We ran B2GP-PLYP-D3(BJ)//ωB97X-D3(BJ) on the gas-phase dipolar dissociation e⁻ + GeF₂(NH₂) → GeF₂⁻ + NH₂⁺ + e⁻ (remark: not checked against measurements) and found that its thermochemical threshold energy at 0 K is 11.72 eV.